DFT results

intermetallic LaY2Cu3 (space group P4/mmm) by DFT-r2SCAN → C11 105 GPa, C12 47.1 GPa, C13 49.4 GPa, C33 110 GPa, C44 28.0 GPa, C66 35.3 GPa
zirconium ruthenium boride (ZrRu3B2) (space group P6/mmm) by DFT-r2SCAN → C11 411 GPa, C12 216 GPa, C13 175 GPa, C33 447 GPa, C44 138 GPa